Calculated properties

compound; symmetry; system; functional; remark; result
the gas-phase reaction WCl6 + H2 → WHCl5 + HCl; -; -; transition-state theory on ωB97M-V//PBE0-D3(BJ); not checked against measurements; "log10(k_obs/s⁻¹) under pseudo-first-order conditions, 100 Pa co-reactant, 200 °C -9.1; log10(k_obs/s⁻¹) under pseudo-first-order conditions, 100 Pa co-reactant, 300 °C -6.7; log10(k_obs/s⁻¹) under pseudo-first-order conditions, 100 Pa co-reactant, 400 °C -5.0"
gas-phase dissociative electron attachment e⁻ + RuCpH(CO) → RuCp(CO) + H⁻; -; -; ωB97M-V//ωB97X-D3(BJ); not checked against measurements; thermochemical threshold at 0 K 2.22 eV
amorphous InGaZnO_x (In/Ga/Zn molar ratio 5/1/3); -; "O atom (neighbours Ga at 1.83 Å (which has 4 O), Zn at 1.95 Å (4 O), In at 2.04 Å (6 O); 2.49 Å from the defect) at interstitial H (charge -1; as H on metal; nearest metals Zn at 1.6 Å, Zn at 1.7 Å, Zn at 2.9 Å, In at 2.9 Å and Ga at 3.0 Å)"; LAK ΔSCF on r2SCAN geometries; "not checked against measurements; a learned potential made the glass; usually not the lowest form at this charge; without the cell's charged background, about 0.2 eV higher per unit of positive charge"; O 1s XPS binding energy shift vs. the mean over O atoms in the defect-free film -0.42 eV
GeO₂-on-germanium system with (110) substrate orientation; -; "Ge atom (bonded to 4 Ge at 2.45 to 2.48 Å; 0.8 Å into the Ge from the interface) in a stack"; HSE06; one small model of the interface; Ge IAO charge (ground state) -0.12 e
methylated amorphous SiO2 (a model of SiOCH), with 2.8 Si-CH3 and 1.4 OH per nm²; -; reaction GeH4 → GeH3* + H* (with the H going to the surface's O, opening one of the surface's Si-O bonds), 1.45 nm² cell; ωB97M-V//r2SCAN+rVV10; "not checked against measurements; one patch of a glass that a learned potential made; the slab may have a lower form"; reaction energy from the separated reactants to the adsorbed products, with the surface annealed 0.46 eV
step in which adsorbed CH₂CH and adsorbed O react to give adsorbed CH₂C and adsorbed OH on Ru(0001); -; -; harmonic transition-state theory on optB88-vdW//rev-vdW-DF2; the same calculation in rev-vdW-DF2 missed its lab check on barriers; "log10 of the site-normalized forward rate constant in s⁻¹ at unit coverages, 200 °C 0.1; log10 of the site-normalized forward rate constant in s⁻¹ at unit coverages, 300 °C 2.4; log10 of the site-normalized forward rate constant in s⁻¹ at unit coverages, 400 °C 4.1; common logarithm of the rate constant of the back reaction in s⁻¹ per site, at 300 °C and unit coverages 3.8"
rutile GeO2; P42/mnm; vacancy of Ge next to interstitial H, in its lowest form at each charge; HSE06; not checked against measurements; "P_min (q = -3, EF at VBM), lowest principal value of the elastic dipole tensor Pij (P > 0 for expansion) 4.5 eV; middle of the three eigenvalues of the elastic dipole P, charge state q = -3, Fermi level pinned at the VBM, P > 0 for expansion 12.4 eV; largest elastic dipole eigenvalue at charge -3, Fermi energy at the valence-band maximum (positive if the lattice expands) 14.7 eV"
clean Si0.75Ge0.25(001)-2×1; -; "band of the bend of SiH bonded to two Cl and Si (the higher in wavenumber of 2 such; one mode per cell) at the reacting site after the step SiH2Cl2(g) → SiHCl2* + H* (at the two atoms of one dimer (bare Si and bare Si)), 2.4 nm² cell"; r2SCAN+rVV10; "not checked against measurements; this method's intensities are noisy on Si and Ge, and weak ones by twofold or more; the product may have lower forms"; surface-normal component of the infrared intensity per cell 0.1 km/mol
monoclinic ZrO₂; -; La on the Zr site, charge +2, spin 3/2, about C1 symmetry, nucleus: Zr with 7 O at 2.03 to 2.33 Å, 5.72 Å from the atom with the most spin; PBEsol on HSE06 geometries; "a lower, rearranged state exists; the isotropic part is numerically unsure by about 3 MHz; the isotropic part lacks core polarization"; isotropic hyperfine parameter a for zirconium-91 -1.70 MHz
oxygen vacancy with 2 incorporated fluorine atoms near the interface of monoclinic HfO₂(001) on amorphous SiO₂; -; 0.2 Å into the monoclinic HfO2 from interface 1; HSE06; "one site in one model; a metastable level; includes a wider rearrangement of the stack; this method missed its lab check"; "trap energy above the monoclinic HfO₂ valence band, 0/-1 transition 5.47 eV; trap energy above the monoclinic HfO₂ valence band, -1/-2 transition 5.13 eV"
SiF₂I* → SiFI* + F* on the Si-terminated (10-11) surface of hexagonal MoSi₂; -; -; RPBE//rev-vdW-DF2; "not checked against measurements; the surface itself rearranges"; reaction energy for separately adsorbed reactants and products 0.02 eV
amorphous Al₂O₃ surface bearing 7.2 OH groups per nm²; -; "reaction Mo(cht)(CO)3 → Mo(cht)(CO)2* + CO (Mo(cht)(CO)3 = tricarbonyl(cycloheptatriene)molybdenum) at a full inhibitor layer of acetylacetone (enol) (bound by Hacac + OH* → C5H7O2* + H2O; 3.6 per nm²), less one molecule per cell,, 1.11 nm² cell"; r2SCAN+rVV10; "an unconfirmed saddle; one patch of a glass that a learned potential made; the slab has a lower form"; "r‡(Mo–O) for the reacting atoms 2.32 Å; r‡(Mo–C) for the reacting atoms 2.85 Å"
gas-phase reaction RuH2(PF3)4 → RuH2(PF3)3 + PF3; -; -; ωB97M-V//PBE0-D3(BJ); this method missed its lab check; "BDE at 298 K 182.8 kJ/mol; ΔG_rxn at 298 K and 1 bar 132 kJ/mol; ΔG_rxn at 500 K and 1 bar 95 kJ/mol; ΔG_rxn at 700 K and 1 bar 59 kJ/mol"
amorphous InGaZnO_x (In/Ga/Zn molar ratio 10/1/1); -; "O atom (neighbours Ga at 1.86 Å (which has 4 O), In at 2.06 Å (5 O), In at 2.17 Å (3 O); 3.22 Å from the defect) at an O vacancy (charge 0; the missing O was bonded to 3 In; nearest metals In at 1.4 Å, In at 2.1 Å, In at 2.2 Å, In at 3.2 Å and In at 3.6 Å), 1 eV broadening, energy scale calibrated to ZnO's measured peak"; r2SCAN with a full core hole; "not checked against measurements; a learned potential made the glass"; "O K-edge absorption cross section at the 1st of 3 peaks 1.06 Mb; O K-edge XAS intensity at the top of peak 2 of 3 (as a cross section) 0.67 Mb; oxygen K-edge X-ray absorption cross section at peak 3 of 3 0.62 Mb"
NiSi; Pnma; Co on the Si site; RPBE + defect scattering theory; "not checked against measurements; the functionals differ widely"; direction-averaged residual resistivity per atomic percent in the dilute limit 10.8 μΩ cm per at.%
am-In₂O₃; -; "In atom (bonded to 5 O; 2.99 Å from the defect) at interstitial H (charge -1; as a hydroxyl; nearest metals In at 2.3 Å, In at 2.6 Å, In at 2.7 Å, In at 2.8 Å and In at 3.0 Å)"; LAK on r2SCAN geometries; "such values missed their lab check, which had only other elements; a learned potential made the glass; it may ionize in a larger cell; metals trap two of the electrons, and in HSE06 such forms are almost never as stable as charge +1; includes a lasting rearrangement of the glass"; ¹¹⁵In NQCC (C_Q) 187 MHz
alpha-As₂Se₃; -; Cu on the As site, on the 4e site with 3 Se neighbours at a mean 2.43 Å; HSE06; "a further charge may be stable; this method missed its lab check"; "max. stable charge state q 2 e; minimum stable charge state -2 e"
gaseous Sn(OH)2; -; name: dihydroxotin; ωB97M-V//ωB97X-D3(BJ); -; "O 2p component of the MO emptied upon vertical ionization 41 %; Sn 5s component of the MO emptied upon vertical ionization 34 %; Sn 5p component of the MO emptied upon vertical ionization 21 %; rms radius of the orbital vacated by ionization without geometry relaxation 1.8 Å"
Ir_Ta in a-Ta₅₀Si₂₀N₃₀; -; mean over sites; RPBE on r2SCAN geometries; "not checked against measurements; a learned potential made the glass"; energy of substitution with Ir and Ta chemical potentials taken from the bulk elements 0.91 eV
gas-phase abstraction Cu(acac)2 + OH → Cu(CH3C(O)CHC(CH2)O)(acac) + H2O; -; acac: acetylacetonate; transition-state theory with Eckart tunneling on PBE0-D3(BJ)//ωB97X-D3(BJ); not checked against measurements; "log₁₀ of the second-order rate constant (cm³ molecule⁻¹ s⁻¹) in the infinite-pressure limit at 100 °C -10.4; log₁₀ of the second-order rate constant (cm³ molecule⁻¹ s⁻¹) in the infinite-pressure limit at 200 °C -10.8; log₁₀ of the second-order rate constant (cm³ molecule⁻¹ s⁻¹) in the infinite-pressure limit at 300 °C -11.1; log₁₀ of the second-order rate constant (cm³ molecule⁻¹ s⁻¹) in the infinite-pressure limit at 400 °C -11.3"
Al₇InN₈; Cm; Ru on the In site, an ordered alloy, with the pure elements as reservoirs; rev-vdW-DF2 with HSE06 band edges; not checked against measurements; "defect formation energy E^f for a mid-gap Fermi level 2.36 eV; most stable charge state with the Fermi level at midgap 1 e"
Sr-doped polar orthorhombic Hf₀.₅Zr₀.₅O₂ (Pca2₁) with Sr on 6.25% of cation sites and charge-compensating vacancies on 3.12% of O sites; -; stress-free, one quasi-random Hf15Zr15Sr2O62 cell; HSE06; not checked against measurements; "B_VRH 193 GPa; isotropic aggregate shear modulus, (GV + GR)/2 96 GPa"
gas-phase reaction CH3C(O)OH + Si(NH2)4 → NH3 + Si(NH2)3(OC(O)(CH3)); -; "second reactant: a molecular model of an amino group; surface modeled: silicon nitride"; transition-state theory with Eckart tunneling on r2SCAN-D4//ωB97X-D3(BJ); "not checked against measurements; overstated, as the saddle lies below the reactants"; "log₁₀ of the second-order rate constant (cm³ molecule⁻¹ s⁻¹) in the infinite-pressure limit at 100 °C -11.3; log₁₀ of the second-order rate constant (cm³ molecule⁻¹ s⁻¹) in the infinite-pressure limit at 200 °C -12.1; log₁₀ of the second-order rate constant (cm³ molecule⁻¹ s⁻¹) in the infinite-pressure limit at 300 °C -12.6; log₁₀ of the second-order rate constant (cm³ molecule⁻¹ s⁻¹) in the infinite-pressure limit at 400 °C -12.9"
yttrium-substituted tetragonal HfO₂ (P42/nmc) with a cation doping level of 6.25%, a compensating vacancy concentration of 1.56% of O sites and sequential dopant filling of adjacent cation layers parallel to (010) of the ferroelectric phase; -; stress-free, Hf30Y2O63 cell; HSE06 on r2SCAN+rVV10 geometries; "not checked against measurements; the tetragonal cell is distorted, and is tetragonal only on average"; theoretical electronic band gap (counting any defect levels) 5.94 eV
one N atom replacing one O atom in amorphous In-Ga-Zn oxide (In:Ga:Zn atomic ratio 3:1:2); -; at an O site originally bonded to In at 2.10 Å, In at 2.18 Å, In at 2.21 Å, In at 2.27 Å; DD-PBE0; "a learned potential made the glass; not checked against measurements, and a related check on crystals missed; one site in one model; includes a lasting rearrangement of the glass"; "transition level (+/-) below Ec 1.01 eV; transition level (+/-) above Ev 2.01 eV"
displacement of 2 H₂O from aqueous [Ru(H₂O)₆]³⁺ by one C₃H₁₀N₂ to form [Ru(C₃H₁₀N₂)(H₂O)₄]³⁺; -; ligand, in any protonation state: 1,3-diaminopropane; LC-ωPBE-D3(BJ)/SMD//B3LYP-D4 with no outer waters; "the same calculation in ωB97M-V/SMD missed its lab check; the method's mean absolute error on like measurements is 8.8 log units"; log10 K_assoc at T = 25 °C 31.1
hydroxylated anatase TiO₂(001) with 4.7 terminal OH/nm² after adsorption of 6.2 HF/nm²; -; 1.28 nm² cell; r2SCAN+rVV10; a rebuilt layer, which a real surface needn't reach; number of cleaved back bonds in the supercell 3
an adlayer of NH on Sc/Si-terminated ScSi(010) (axes c < a < b); -; 1.16 nm² cell; RPBE//rev-vdW-DF2; "not checked against measurements; the surface itself rearranges; lies above a mixture of thinner and denser layers in rev-vdW-DF2"; mean formation energy per adsorbate at 5.2 per nm², against NH₃(g) and H₂(g) -0.13 eV
bulk diffusion of Pt in fcc Cu; -; -; RPBE; the same calculation in r2SCAN missed its lab check; "excess energy of Pt on a substitutional site over the most favorable Pt configuration there 0.00 eV; ΔE(Pt_Cu–V_Cu) vs. the lowest-energy Pt configuration there 0.96 eV"
OH* dissociation to H* and O* on the Al/Ir-terminated IrAl(110) surface; -; -; rev-vdW-DF2; not checked against measurements; reaction energy for separately adsorbed reactants and products -0.40 eV
Au; Fm-3m; As_Au at the (111) CTB, relative to its site in the bulk; RPBE on rescaled r2SCAN geometries (VASP); not checked against measurements; "site energy at 0.0 Å from the fault center (hexagonal stacking) -0.025 eV; relative energy of the site with local cubic stacking at a distance of 2.4 Å from the middle of the fault -0.021 eV"
amorphous InGaZnO_x (In/Ga/Zn molar ratio 2/1/2); -; "O atom (bonded to 1 In, 1 Ga and 2 Zn; 2.56 Å from the defect) at an O vacancy (charge +2; the missing O was bonded to 2 In, 1 Ga and 1 Zn; nearest metals Ga at 2.1 Å, Zn at 2.4 Å, In at 2.4 Å, In at 2.6 Å and Ga at 3.2 Å)"; LAK on r2SCAN geometries; "such values missed their lab check; a learned potential made the glass"; ¹⁷O quadrupole coupling constant (C_Q) 1.42 MHz